Calculations on cubic La4Ir3 in I-43d with r²SCAN yield a lanthanum 5d occupation number per atom of 2.1, a normalized first moment of the occupied La 5d projected density of states about EF of -2.48 eV, a lanthanum 4f occupation number per atom of 0.2, a normalized first moment of the occupied La 4f projected density of states about EF of -1.98 eV, an iridium 5d occupation number per atom of 8.1 and a normalized first moment of the occupied Ir 5d projected density of states about EF of -2.22 eV.

With r²SCAN, we obtain for monoclinic RhSF in P21/c a second-order elastic constant C11 of 167 GPa, a second-order elastic constant C12 of 109 GPa, a second-order elastic constant C13 of 108 GPa, a second-order elastic constant C22 of 150 GPa, a second-order elastic constant C23 of 93.3 GPa and a second-order elastic constant C33 of 172 GPa.

With r2SCAN+rVV10, we obtain for CaYbInSe4 in Pnma a principal component of the electric field gradient at the calcium site of 0.22 ×10²¹ V/m², a quadrupole asymmetry parameter for calcium of 0.75, a Ca NQCC (absolute value) of 0.213 MHz, a maximum calcium nuclear quadrupole resonance (NQR) frequency of 0.043 MHz, a principal component of the electric field gradient at the indium site of 4.24 ×10²¹ V/m² and a quadrupole asymmetry parameter for indium of 0.69.

With r²SCAN, we obtain for Ag4AuGa4 in I4/mmm an E_form of 0.0 eV atom⁻¹.